DFT results

H$_2$ adsorbed on the clean Rh(111) surface, coverage 1.01 per nm², reacted: split into 2 × H (on Rh), 1 H-H bond opened by rev-vdW-DF2 (remark: the same calculation in r2SCAN+rVV10 missed its lab check; other products may be lower) -> energy of reactive adsorption from the gas phase, negative for exothermic adsorption -1.03 eV
H$_2$S on bare wurtzite-structured ZnO(10-10), coverage 0.75 per nm², reacted: split into SH (on Zn) and H (on O), 1 S-H bond opened by rev-vdW-DF2//r2SCAN+rVV10 (remark: not checked against measurements) -> energy of reactive adsorption from the gas phase, negative for exothermic adsorption -1.81 eV
BCl3 adsorbed on amorphous SiO2 with 2.1 OSiMe3 and 2.1 OH per nm², coverage 0.69 per nm², reacted: split into BCH3Cl2 (with CH3 from the surface, unbound) and Cl (on Si), 1 B-Cl bond opened by RPBE-D3//r2SCAN+rVV10 (remark: not checked against measurements; one small patch, and a learned potential made the glass; the surface is metastable, as it has a lower form; other products may be lower) -> energy of reactive adsorption from the gas phase, negative for exothermic adsorption -0.90 eV
Br$_2$ adsorbed on Ru(0001)-(2×2)-O with 0.25 ML O in hcp hollows, coverage 0.99 per nm², reacted: split into 2 × Br (on Ru), 1 Br-Br bond opened by rev-vdW-DF2 (remark: not checked against measurements) -> energy of reactive adsorption from the gas phase, negative for exothermic adsorption -3.88 eV